Calculated properties

compound & symmetry & system & method & remark & result \\
\hline
Li7Sn2 intermetallic & Cmmm & +1.5% uniaxial strain along [010] & r2SCAN+rVV10 & - & electronic DOS in a window of about ±0.4 eV centered on the Fermi energy 0.143 states/eV per atom; strain energy 0.680 meV atom⁻¹; uniaxial stress σ (positive in tension) 0.873 GPa \\
cobalt germanide CoGe2 & Cmce & -0.5% biaxial strain in the (001) plane & LDA (VWN) & - & electronic DOS in a window of about ±0.4 eV centered on the Fermi energy 0.413 states/eV per atom \\
Be2NiZnAl2 intermetallic & Pm & at 12 GPa & DFT-PBEsol & - & electronic DOS in a window of about ±0.4 eV centered on the Fermi energy 0.293 states/eV per atom \\
Ti5Nb2N7 & C2/m & - & DFT-r2SCAN & - & electronic DOS in a window of about ±0.4 eV centered on the Fermi energy 0.395 states/eV per atom \\
Ir2Al9 intermetallic & P2_1/c & -3.6% uniaxial strain along [001] & r2SCAN+rVV10 & - & electronic DOS in a window of about ±0.4 eV centered on the Fermi energy 0.197 states/eV per atom \\
Ti6CN5 & P2/m & +1.5% uniaxial strain along [010] & DFT (LDA) & doubtful: the average over energy may be far from the value at the Fermi level itself, and can even change the other way & electronic DOS in a window of about ±0.4 eV centered on the Fermi energy 0.395 states/eV per atom \\
zirconium tantalum silicide ZrTaSi2 & Pmc2_1 & - & PW91 & - & electronic DOS in a window of about ±0.4 eV centered on the Fermi energy 0.446 states/eV per atom \\
tungsten molybdenum nitride WMo3N2 & Imm2 & - & rSCAN & - & electronic DOS in a window of about ±0.4 eV centered on the Fermi energy 0.555 states/eV per atom \\
Pd4Ni3 intermetallic & R-3m & spins ferromagnetic & PW91 & - & electronic DOS in a window of about ±0.4 eV centered on the Fermi energy 1.413 states/eV per atom; spin polarisation near the Fermi level -57.90 %; maximum atom-resolved spin moment 0.897 Bohr magnetons \\
tungsten tin selenide WSnSe4 & Pmn2_1 & at 4 GPa & DFT (LDA) & - & electronic DOS in a window of about ±0.4 eV centered on the Fermi energy 0.444 states/eV per atom \\
Ti4Co7Ge3Si3 & R3m & -3% biaxial strain in the (0001) plane & rSCAN & doubtful: the average over energy may be far from the value at the Fermi level itself, and can even change the other way & electronic DOS in a window of about ±0.4 eV centered on the Fermi energy 0.701 states/eV per atom \\
zirconium titanium nitride ZrTi5N6 & C2/m & +1.5% uniaxial strain along [100] & DFT-PBEsol & - & electronic DOS in a window of about ±0.4 eV centered on the Fermi energy 0.412 states/eV per atom; strain energy 2.791 meV atom⁻¹; uniaxial stress σ (positive in tension) 6.208 GPa \\